Computed values

GeV2O7 (space group Cmmm)
functional: r²SCAN+rVV10
ρ: 4.38 g/cm3
energy relative to competing phases: 240 meV/atom
E<sub>coh</sub>: 5.47 eV per atom

Al6MoO12 (space group R-3)
functional: HSE06
net magnetization: 0.0 μB/atom